Simulation summary

Crystal; System; Method; Remark; Result
reaction HI* → H* + I* on Rh(111) precovered with 1.9 (Cp) per nm²; slab area 1.57 × 10⁻¹⁴ cm² per cell; optB88-vdW//rev-vdW-DF2; "the same calculation in rev-vdW-DF2 missed its lab check on clean surfaces' barriers; the saddle is mainly another motion than the bond's breaking"; "forward barrier E_a,fwd, referenced to the adsorbed reactant 0.04 eV; reverse barrier height, E_b,rev, from products at infinite separation on the surface 2.03 eV"
CHCNH* → CHCN* + H* step on the (101) face of Al/Cu-terminated θ-CuAl2; -; rev-vdW-DF2; this method missed its lab check; forward barrier E_a,fwd, referenced to the adsorbed reactant 1.18 eV
decomposition of surface-bound HCOOH to surface-bound HCOO and H on Ir(211) with 1.8 coadsorbed CH2CHCH2 per nm²; slab area 1.09 × 10⁻¹⁴ cm² per cell; RPBE//rev-vdW-DF2; the barrier may be too low, as DFT didn't follow the whole path; "forward barrier E_a,fwd, referenced to the adsorbed reactant 0.16 eV; reverse barrier height, E_b,rev, from products at infinite separation on the surface 1.29 eV; ΔΔE_TS (covered − clean, each vs. gas phase) 0.23 eV"